Pt(111) bearing 0.9 terrace F per nm², etch step *PtF + *F → PtF2(g) (the Pt is an adatom, and takes F from the terrace), 1.07 nm² surface cell / rev-vdW-DF2//r²SCAN+rVV10 (remark: not checked against measurements; its electronic state is in doubt) / energy change to the adsorbed product in its lowest-energy binding mode found: 0.01 eV
reaction SiH3SiHSiH3* → SiH3SiH* + SiH3* on Mo/Si-terminated tetragonal MoSi2(110) / optB88-vdW//rev-vdW-DF2 (remark: not checked against measurements; an adsorbate has partly split) / reaction energy for separately adsorbed reactants and products: -0.01 eV
amorphous SiO2 with 4.1 OH/nm², reaction O-H* + Ir(acac)3 → O-Ir(acac)2* + Hacac (Ir(acac)3 = tris(acetylacetonato)iridium) at a full inhibitor layer of (dimethylamino)trimethylsilane (bound by SiMe3(NMe2) + H* → SiC3H9* + C2H7N; 2.8 per nm²), less one molecule per cell,, 1.45 nm² supercell / optB88-vdW//r²SCAN+rVV10 (remark: not checked against measurements; one patch of a glass that a learned potential made; the slab has a lower form) / energy of the adsorbed products relative to the separated reactants: 0.01 eV / overall reaction energy, separated reactants to separated products: 1.08 eV
AlH(CH3)2_ad → AlH(CH3)_ad + CH3_ad on CuAl2(001) (θ phase, Al-terminated, 2.2 preadsorbed acac/nm²), 1.83 nm² cell, acac: acetylacetonate / r²SCAN+rVV10//rev-vdW-DF2 (remark: this method puts whole depositions too far uphill; the surface itself rearranges; the layer rearranges into a lower form than its reference; the layer rearranges into a higher form than its reference, and a lower one may exist; the layer has a lower arrangement that the search missed) / reaction energy for separately adsorbed reactants and products: -0.49 eV
dissociation step CCN(ad) → CN(ad) + C(ad) on RhSi(011) with silicon termination (MnP-type unit cell with b < a < c) / r²SCAN+rVV10//rev-vdW-DF2 (remark: not checked against measurements) / reaction energy for separately adsorbed reactants and products: 0.61 eV
amorphous Y2O3, reaction Y-O + H2O → Y-OH + H-O of one molecule with one Y-O bond, at one 2.18 Å bond picked as typical, with the attacked Y bonded to 6 O, and the leaving O to 5 Y at angles of 85°, 103°, 118° and 150° to the bond / PBE0-D3(BJ) on r²SCAN+rVV10 geometries (remark: the same calculation in r2SCAN+rVV10 missed its lab check on reaction energies; a learned potential made the glass; other bonds change too; the search is unsure in glasses with a metal; the molecule falls apart with no barrier; the attacked bond doesn't fully break) / reaction energy relative to the gas-phase molecule and the pristine glass (negative = exothermic): -1.33 eV
amorphous SiO2 network averaging 1/6 OH group per Si atom (model stoichiometry Si36O75H6), reaction Si-OH + H2 → Si-H + H2O of one molecule with one Si-OH bond, one typical bond, r(Si–O) = 1.61 Å, CN(attacked Si) = 4 O, CN(leaving O) = 1 H + 1 Si, θ at O = 127° relative to the bond / r²SCAN on r²SCAN+rVV10 geometries (remark: the same calculation in r2SCAN+rVV10 missed its lab check on reaction energies; the glass is a bond-switching model) / reaction energy E_rxn (w.r.t. the isolated molecule and bare glass, by-product outgassed, negative if downhill): 1.12 eV
HCO(a) → CO(a) + H(a) on the Si-terminated (111) face of TiSi2, Strukturbericht C54 / optB88-vdW//rev-vdW-DF2 (remark: not checked against measurements) / reaction energy for separately adsorbed reactants and products: -0.13 eV
fluorinated monoclinic HfO2(-111), with 18.3 F per nm², ligand transfer F* + SiCl4 → Cl* + SiFCl3, which hands Cl to a top Hf atom (originally bonded to 5 F and 3 O), 1.31 nm² cell / HSE06-D3(BJ)//r²SCAN+rVV10 (remark: not checked against measurements; other bonds change too; the product has a lower form; the starting site has a lower form; the surface is metastable, as it has a lower form) / overall reaction energy, separated reactants to separated products: 0.66 eV / product desorption energy: 0.92 eV
non-crystalline ZrSiO4, reaction Si-O + H2O → Si-OH + H-O of one molecule with one Si-O bond, mean from a sample of 3 typical bonds / r²SCAN+rVV10 (remark: this method missed its lab check on reaction energies; a learned potential made the glass; the search is unsure in glasses with a metal; at some sites the attacked bond doesn't fully break) / reaction energy relative to the gas-phase molecule and the pristine glass (negative = exothermic): 0.15 eV
Al–I bond cleavage in Al(CH3CH(CH3)O)I* to give Al(CH3CH(CH3)O)* and I* on Al-terminated Al3Ti(110) / rev-vdW-DF2 (remark: this method puts whole depositions too far uphill) / reaction energy for separately adsorbed reactants and products: 0.76 eV
β-Si3N4(0001) surface terminated with 6.0 OH nm⁻² and 6.0 NH nm⁻², reaction OH* + BuSH → SBu* + H2O (BuSH = butanethiol), 1.50 nm² supercell / ωB97M-V//r²SCAN+rVV10 with a CCSD(T) cluster correction (remark: not checked against measurements; the slab has a lower form) / energy of the adsorbed products relative to the separated reactants: 0.32 eV / overall reaction energy, separated reactants to separated products: 0.74 eV / desorption energy of the gaseous by-product: 0.42 eV
amorphous Hf2Si2O5N2, reaction Si-N + NH3 → Si-NH2 + H-N of one molecule with one Si-N bond, at one 1.72 Å bond picked as typical, with the attacked Si bonded to 2 O and 2 N, and the leaving N to 3 Si at angles of 109° and 128° to the bond / r²SCAN+rVV10 (remark: this method missed its lab check on reaction energies; a learned potential made the glass; other bonds change too; the search is unsure in glasses with a metal; the attacked bond doesn't fully break) / reaction energy relative to the gas-phase molecule and the pristine glass (negative = exothermic): 1.38 eV
ring-opening step cyclo[C(CC)CCCCHCH]* -> CCHCHC(CC)CC* on the Ru(10-11) surface / RPBE//rev-vdW-DF2 (remark: not checked against measurements) / reaction energy for separately adsorbed reactants and products: -0.79 eV
amorphous TiO2 with 4.1 OH/nm², reaction [C2H3O2]* + Ru(tmm)(CO)3 → [C2H3O2]Ru(tmm)(CO)2* + CO (Ru(tmm)(CO)3 = tricarbonyl(trimethylenemethane)ruthenium) at a full inhibitor layer of acetic acid (bound by AcOH + OH* → C2H3O2* + H2O; 4.1 per nm²), 1.46 nm² supercell / r²SCAN+rVV10 (remark: not checked against measurements; one patch of a glass that a learned potential made) / energy of the adsorbed products relative to the separated reactants: 0.76 eV / overall reaction energy, separated reactants to separated products: 1.03 eV
splitting of cyclo[CH(SiH2)CHCHCHCH]* into cyclopentadienyl* and SiH2* on CsCl-type RuSi(110) with mixed Ru/Si termination / optB88-vdW//rev-vdW-DF2 (remark: not checked against measurements) / reaction energy for separately adsorbed reactants and products: 0.50 eV
reaction Ta(NH2)Cp(CO)* → TaCp(CO)* + NH2* on N-terminated ε-TaN(10-11) / optB88-vdW//rev-vdW-DF2 (remark: this method puts whole depositions too far uphill) / reaction energy for separately adsorbed reactants and products: -0.67 eV
amorphous Al2O3 with 7.2 OH per nm², reaction O-H* + MoCl5 → O-MoCl4* + HCl at a full inhibitor layer of ethanol (bound by EtOH + OH* → C2H5O* + H2O; 5.4 per nm²), 1.11 nm² cell / HSE06-D3(BJ)//r²SCAN+rVV10 (remark: not checked against measurements; one patch of a glass that a learned potential made; the slab has a lower form) / overall reaction energy, separated reactants to separated products: -0.20 eV
otherwise H-covered Si(001)-2×1, with one P atom just under the site, reaction Si2H6(g) → SiH3* + SiH3* (dissociative adsorption) at the two atoms of one dimer (bare Si and bare Si), 2.36 nm² cell / HSE06-D3(BJ)//r²SCAN+rVV10 (remark: not checked against measurements; its electronic state is in doubt) / reaction energy relative to the separated reactants: -1.91 eV
the reaction MoCp(CO)2(NO)* → Mo(cyclo[CCHCHCHCH])(CO)2(NO)* + H* on Mo(111) / RPBE//rev-vdW-DF2 (remark: this method puts whole depositions too far uphill) / reaction energy for separately adsorbed reactants and products: 0.28 eV
SiH2I* → SiHI* + H* on Co/Si-terminated CoSi(100) / RPBE//rev-vdW-DF2 (remark: not checked against measurements; a bond is so stretched that an adsorbate may be little more than its pieces) / reaction energy for separately adsorbed reactants and products: 0.26 eV
disordered RuO2 layer on Ru(0001), with 3.8 OH per nm² (a model of ruthenium's native oxide), reaction O-H* + HfCl4 → O-HfCl3* + HCl at a full inhibitor layer of acetylacetone (enol) (bound by Hacac + OH* → C5H7O2* + H2O; 2.5 per nm²), 1.57 nm² supercell / r²SCAN+rVV10 (remark: not checked against measurements; one patch of a glass that a learned potential made) / overall reaction energy, separated reactants to separated products: -1.54 eV
the reaction SiSiSi* → Si2* + Si* on Rh(111) / r²SCAN+rVV10//rev-vdW-DF2 (remark: not checked against measurements; an adsorbate's atoms are at most weakly bonded to each other; the slab's lower magnetic state isn't used) / reaction energy for separately adsorbed reactants and products: -0.15 eV
Si(111) with one H bonded to every outermost Si atom, etch step (*Si)2SiBr2 + Br(g) → (*Si)SiBr3 + *Si• (Br• breaking the Si-Si back bond; once the site has reacted with 1 HBr), 1.15 nm² surface cell / HSE06-D3(BJ)//r²SCAN+rVV10 (remark: not checked against measurements; the path was followed in a higher electronic state; without the halogen atom's spin-orbit coupling) / reaction energy from the separated reactants to the product: -1.05 eV